Task: estimate the GGA-PBEsol result for orthorhombic Ti5Te (Cmmm).
Answer: bulk modulus 119 GPa

Task: estimate the MACE-MPA-0 (machine-learned potential) result for Al4Ge (I4/m).
Answer: bulk modulus 73 GPa

Task: estimate the rVV10 result for H5NBr2 (Imm2).
Answer: bulk modulus 15 GPa

Task: estimate the r²SCAN result for monoclinic Ru4CoNi5 (P2/m) (remark: doubtful).
Answer: bulk modulus 245 GPa

Task: estimate the GGA-PBEsol result for tetragonal In4NP2Sb (P-4m2).
Answer: bulk modulus 68 GPa

Task: estimate the HSE06 result for orthorhombic TaMoN2 (Pmm2).
Answer: bulk modulus 378 GPa

Task: estimate the PET-MAD-S 1.6 (machine-learned potential) result for BeZnS2 (Pmn21).
Answer: bulk modulus 82 GPa

Task: estimate the GGA-PBEsol result for orthorhombic ordered CaGe0.5Si0.5 (Amm2).
Answer: bulk modulus 54 GPa

Q: What does GGA-PBEsol give for orthorhombic ordered Sn0.2Ge0.6Si0.2 (Imm2)?
A: The bulk modulus is 64 GPa.

Task: estimate the GGA-PBEsol result for CoPdSi4 (R-3m).
Answer: bulk modulus 165 GPa

Q: What does MACE-MPA-0 (machine-learned potential) give for ZnHgTi2O6 (R3)?
A: The bulk modulus is 147 GPa.

Q: What does PET-MAD-S 1.6+D3(BJ) (machine-learned potential) give for tetragonal yttrium tantalate (YTaO4) (I4_1/amd)?
A: The bulk modulus is 138 GPa.

Task: estimate the MACE-MPA-0 (machine-learned potential) result for monoclinic Cs3Rb3Cl2Br4 (C2).
Answer: bulk modulus 12 GPa

Q: What does GGA-PBEsol give for Cu (Fm-3m)?
A: The bulk modulus is 164 GPa.
Experimentally, Cu (Fm-3m) has a bulk modulus of 140 GPa (293 K, soft).

Q: What does GGA-PBEsol give for monoclinic InAl2P2Sb (Cm)?
A: The bulk modulus is 65 GPa.

Q: What does GGA-PBEsol give for PbRhF6 (R-3)?
A: The bulk modulus is 13 GPa.

Task: estimate the PET-OMAD-S (machine-learned potential) result for In2S2Te (I41md).
Answer: bulk modulus 18 GPa

Task: estimate the GGA-PBEsol result for rhombohedral BaPdCuGa (R3m).
Answer: bulk modulus 58 GPa

Q: What does MACE-MPA-0 (machine-learned potential) give for tetragonal ScZr3Sn2 (P-4m2)?
A: The bulk modulus is 84 GPa.

Task: estimate the HSE06 result for rhombohedral Ba4N2HCl (R-3m).
Answer: bulk modulus 39 GPa

Task: estimate the GGA-PBEsol result for hexagonal NbPtZn (P-6m2).
Answer: bulk modulus 214 GPa

Task: estimate the GGA-PBEsol result for tetragonal Cs2ZnF4 (I4/mmm).
Answer: bulk modulus 33 GPa

Q: What does SevenNet-l3i5 (machine-learned potential) give for monoclinic ordered In0.2Al0.8P (Cm)?
A: The bulk modulus is 75 GPa.

Task: estimate the PET-OMAD-S (machine-learned potential) result for tetragonal MgHfSb (P4/nmm).
Answer: bulk modulus 71 GPa